Simulation summary

| compound | symmetry | functional | formation energy per atom [eV atom⁻¹] | experiment |
|---|---|---|---|---|
| MgPH | C2 | r2SCAN | -0.45 | - |
| Zn2NiSeO6 | C2/c | r²SCAN+U | -1.24 | - |
| C11H8Cl2CuN2O | P-1 | r²SCAN+rVV10 | -0.14 | - |
| N3S4O2F | P21/c | r²SCAN+rVV10 | -0.28 | - |
| TlCeF6 | Fm-3m | r2SCAN | -3.11 | - |
| La2Ni2Ru | C2/c | r2SCAN | -0.23 | - |
| C27H27NO4 | P1 | r²SCAN+rVV10 | -0.16 | - |
| K3Np3SnSe8 | R-3m | r²SCAN+rVV10 | -1.51 | - |
| NaCr(SeO4)2 | C2/m | r2SCAN | -1.27 | - |
| NaWF6 | C2/m | r²SCAN+U | -2.90 | NaWF6 (phase not stated): formation enthalpy = -2211 kJ/mol (single crystal) |
| Mn9Co4Ga11 | Cm | r2SCAN | -0.14 | - |
| BaCuP | I41md | r2SCAN | -0.83 | - |
| CrNi9Cu2 | P4/mmm | r2SCAN | 0.04 | - |
| Ba2Al2Sb3 | C2/m | r²SCAN+rVV10 | -0.76 | - |
| Ba5As2O2 | Ima2 | r²SCAN+rVV10 | -2.01 | - |
| Mn9Co7 | Pm-3m | r2SCAN | -0.15 | - |